Formula, System, Method, Remark, Result
amorphous In-Ga-O with In:Ga = 2:1, "O atom (bonded to 3 In and 1 Ga; 3.21 Å from the defect) at interstitial H (charge -1; as H on metal; nearest metals In at 1.8 Å, In at 1.8 Å, Ga at 3.0 Å, Ga at 3.1 Å and In at 3.3 Å)", HSE06 on r2SCAN geometries, "such values missed their lab check; a learned potential made the glass; usually not the lowest form at this charge; the sign means little, as η is near 1", oxygen-17 quadrupolar coupling C_Q 2.62 MHz
amorphous In-Zn-O with In:Zn = 2:1, "O atom (neighbours In at 2.06 Å (which has 6 O), In at 2.09 Å (6 O), In at 2.12 Å (6 O); 3.69 Å from the defect) at an O vacancy holding one H (charge -1; as H on metal; the missing O was bonded to 2 In and 2 Zn; nearest metals Zn at 2.1 Å, Zn at 2.2 Å, In at 2.5 Å, In at 2.5 Å and In at 3.2 Å)", r2SCAN meta-GGA, "such values missed their lab check; a learned potential made the glass; the structure isn't a minimum in HSE06; it may ionize in a larger cell; metals trap two of the electrons, and in HSE06 such forms are almost never as stable as charge +1; includes a lasting rearrangement of the glass", oxygen-17 quadrupolar coupling C_Q 3.41 MHz; η (EFG) 0.84
amorphous indium gallium zinc oxide with an atomic ratio of In:Ga:Zn = 4:1:1, "O atom (bonded to 1 In, 1 Ga and 1 Zn at 1.84 to 2.03 Å), defect-free, quenched sample 6", HSE06 on r2SCAN geometries, such values missed their lab check; a learned potential made the glass, oxygen-17 quadrupolar coupling C_Q 4.44 MHz
amorphous Ga-Zn-O with Ga:Zn = 1:5, "O atom (bonded to 4 Zn; 2.41 Å from the defect) at an O vacancy (charge 0; the missing O was bonded to 1 Ga and 3 Zn; nearest metals Ga at 1.5 Å, Zn at 1.6 Å, Zn at 2.7 Å, Zn at 2.8 Å and Zn at 3.1 Å)", r2SCAN meta-GGA, such values missed their lab check; a learned potential made the glass, oxygen-17 quadrupolar coupling C_Q -3.19 MHz; η (EFG) 0.75
amorphous In-Ga-O with In:Ga = 3:1, "O atom (bonded to 4 In; 3.05 Å from the defect) at an O vacancy with one H 2.3 Å away (charge -1; as H on metal; the missing O was bonded to 3 In; the metals nearest to the vacant site are In at 1.3 Å, In at 2.0 Å, In at 2.5 Å, In at 3.7 Å and In at 3.8 Å)", HSE06 on r2SCAN geometries, "such values missed their lab check; a learned potential made the glass; the structure isn't a minimum in HSE06; it may ionize in a larger cell; metals trap two of the electrons, and in HSE06 such forms are almost never as stable as charge +1", oxygen-17 quadrupolar coupling C_Q 2.92 MHz
amorphous In-Zn-O with In:Zn = 1:5, "O atom (bonded to 1 In and 3 Zn; 2.53 Å from the defect) at an O vacancy holding two H (charge 0; as two H on metals; the missing O was bonded to 2 In and 2 Zn; nearest metals Zn at 2.1 Å, Zn at 2.1 Å, In at 2.2 Å, In at 2.8 Å and Zn at 3.2 Å)", LAK on r2SCAN geometries, such values missed their lab check; a learned potential made the glass, oxygen-17 quadrupolar coupling C_Q 2.07 MHz
amorphous Ga-Zn-O with Ga:Zn = 5:1, "O atom (bonded to 2 Ga and 1 Zn at 1.81 to 1.95 Å), defect-free, quenched sample 7", r2SCAN meta-GGA, such values missed their lab check; a learned potential made the glass, oxygen-17 quadrupolar coupling C_Q 6.32 MHz; η (EFG) 0.80
amorphous In-Ga-Zn oxide (In:Ga:Zn = 1:4:1), "O atom (bonded to 3 Ga; 3.21 Å from the defect) at interstitial H (charge +1; as a hydroxyl; nearest metals Zn at 2.4 Å, Ga at 2.6 Å, In at 2.7 Å, Ga at 2.9 Å and Ga at 3.3 Å)", HSE06 on r2SCAN geometries, such values missed their lab check; a learned potential made the glass, oxygen-17 quadrupolar coupling C_Q 5.74 MHz
amorphous-phase InGaZnO4, "O atom (bonded to 2 In, 1 Ga and 1 Zn; 3.69 Å from the defect) at an O vacancy with one H 4.0 Å away (charge -1; as H on metal; the missing O was bonded to 1 In, 1 Ga and 1 Zn; the metals nearest to the vacant site are Ga at 1.4 Å, In at 1.7 Å, Zn at 2.2 Å, Zn at 3.3 Å and In at 3.5 Å)", r2SCAN meta-GGA, "such values missed their lab check; a learned potential made the glass; metals trap two of the electrons, and in HSE06 such forms are almost never as stable as charge +1", oxygen-17 quadrupolar coupling C_Q -2.49 MHz; η (EFG) 0.69
amorphous In-Ga oxide (In:Ga = 1:5), "O atom (bonded to 2 Ga; to 1 In and 2 Ga without the defect; 3.09 Å from the defect) at an O vacancy holding one H (charge +1; as H on metal; the missing O was bonded to 1 In and 2 Ga; nearest metals Ga at 1.6 Å, In at 2.3 Å, Ga at 2.7 Å, Ga at 2.9 Å and Ga at 3.2 Å)", LAK on r2SCAN geometries, such values missed their lab check; a learned potential made the glass; includes a lasting rearrangement of the glass, oxygen-17 quadrupolar coupling C_Q 4.80 MHz
amorphous indium gallium zinc oxide with an atomic ratio of In:Ga:Zn = 3:1:1, "O atom (bonded to 3 In and 1 Ga; to 2 In and 1 Ga without the defect; 2.31 Å from the defect) at an O vacancy (charge +2; the missing O was bonded to 2 In and 1 Ga; nearest metals Ga at 1.8 Å, In at 2.0 Å, In at 2.5 Å, In at 3.4 Å and Zn at 3.5 Å)", r2SCAN meta-GGA, such values missed their lab check; a learned potential made the glass; includes a lasting rearrangement of the glass, oxygen-17 quadrupolar coupling C_Q 1.90 MHz; η (EFG) 0.38
amorphous In-Zn-O with In:Zn = 1:2, "O atom (bonded to 1 In and 3 Zn; 3.67 Å from the defect) at an O vacancy holding one H (charge +1; as H on metal; the missing O was bonded to 1 In and 3 Zn; nearest metals Zn at 1.9 Å, Zn at 1.9 Å, In at 2.4 Å, Zn at 2.8 Å and In at 3.0 Å)", LAK on r2SCAN geometries, such values missed their lab check; a learned potential made the glass; includes a lasting rearrangement of the glass, oxygen-17 quadrupolar coupling C_Q 2.19 MHz
amorphous indium gallium zinc oxide with an atomic ratio of In:Ga:Zn = 5:1:3, "O atom (bonded to 1 In and 3 Zn; 3.88 Å from the defect) at interstitial H (charge -1; as a hydroxyl; nearest metals In at 2.3 Å, Zn at 2.5 Å, In at 2.5 Å, In at 2.7 Å and Zn at 3.0 Å)", r2SCAN meta-GGA, "such values missed their lab check; a learned potential made the glass; metals trap two of the electrons, and in HSE06 such forms are almost never as stable as charge +1; includes a lasting rearrangement of the glass", oxygen-17 quadrupolar coupling C_Q 3.54 MHz; η (EFG) 0.62
amorphous Ga-Zn-O with Ga:Zn = 2:1, "O atom (bonded to 2 Ga and 1 Zn at 1.82 to 1.92 Å), defect-free, quenched sample 8", HSE06 on r2SCAN geometries, such values missed their lab check; a learned potential made the glass, oxygen-17 quadrupolar coupling C_Q 5.54 MHz
amorphous In-Zn-O with In:Zn = 1:1, "O atom (bonded to 1 In and 3 Zn; 2.99 Å from the defect) at interstitial H (charge -1; as a hydroxyl; nearest metals Zn at 2.4 Å, Zn at 2.5 Å, Zn at 2.8 Å, Zn at 2.8 Å and Zn at 2.8 Å)", LAK on r2SCAN geometries, "such values missed their lab check; a learned potential made the glass; it may ionize in a larger cell; metals trap two of the electrons, and in HSE06 such forms are almost never as stable as charge +1", oxygen-17 quadrupolar coupling C_Q -2.49 MHz
amorphous In-Ga-O with In:Ga = 1:1, "O atom (bonded to 3 Ga; 3.20 Å from the defect) at an O vacancy holding one H (charge -1; as H on metal; the missing O was bonded to 2 In and 1 Ga; nearest metals Ga at 1.5 Å, In at 1.8 Å, In at 2.3 Å, Ga at 3.0 Å and Ga at 3.3 Å)", r2SCAN meta-GGA, "such values missed their lab check; a learned potential made the glass; it may ionize in a larger cell; metals trap two of the electrons, and in HSE06 such forms are almost never as stable as charge +1", oxygen-17 quadrupolar coupling C_Q 5.06 MHz; η (EFG) 0.52